Calculated properties

Q: What does DFT-HSE06 give for V2Co3Al (space group P4/mmm)?
A: The computed E_gap is 0.00 eV.